Computed values

Within DFT-r2SCAN, an interstitial Y atom in a-SiO2 with an OH:Si ratio of 1:6 (charge state q = +1, lowest-energy site per supercell, averaged over supercells) (remark: this method missed its lab check; the glass is a bond-switching model) is found to have a first-neighbour distance of the Y atom of 2.03 Å.
Substitutional Y on the Ga site at a perfect basal ⟨a⟩ screw dislocation in hexagonal gallium(III) nitride (space group P63mc) (Burgers vector 1/3⟨11-20⟩, line along ⟨11-20⟩, core structure: shuffle set, in the middle of a six-membered ring, one defect per 12.7 Å of line) was studied in DFT-r2SCAN, where its distance between yttrium and its closest atom in the bulk, charge 0 equals 2.18 Å, its net charge on the yttrium atom from Löwdin population analysis, for the bulk defect with total charge 0 equals 1.07 e and its V_rel in bulk (charge state 0) equals 11.4 Å3.